HSE12s gives Cu1 Pd1 Sr1 Zn1 (No. 160) (constrained to the SrNiCuZn lattice) a calculated energy gap of 0.00 eV.